1. adsorbate-free Co (0001) facet, surface Co atom (bonded to 9 Co, and to C of the adsorbate; level with the adsorbate-free surface's top heavy atom; one of 6 alike) beside reacted GaMe3 (split into CH3Ga (on Co) and 2 × CH3 (on Co)), at a coverage of 1.19/nm²: RPBE ΔSCF on r2SCAN+rVV10 geometries (remark: its lab check passed, but had no case like this; other products may be lower; about the mean of a spin-split line) Co 2p3/2 binding energy shift relative to the substrate peak -0.14 eV
2. uncovered (111) face of CoSi₂ with a terminal silicon–cobalt–silicon trilayer, surface Co atom (bonded to 6 Si, and to C of the adsorbate; 0.1 Å below the adsorbate-free surface's top heavy atom) beside intact adsorbed CoCp(CO)2, at a coverage of 0.91/nm²: PBEsol ΔSCF on r2SCAN+rVV10 geometries (remark: its lab check passed, but had no case like this; partly dissociated, with a bond stretched by over 18%) Co 2p3/2 binding energy shift relative to the substrate peak 0.28 eV